Q: What does r²SCAN+rVV10 give for Na2K4SbAs in P-6m2?
A: The electron density of states mass is 0.16 m_e, the effective density of conduction states at 300 K is 1.6e+18 per cm³, the distance to the next conduction band is 1.98 eV, the hole mass is 2.2 m_e, the hole density of states mass is 3.7 m_e and the effective density of valence states at 300 K is 1.8e+20 per cm³.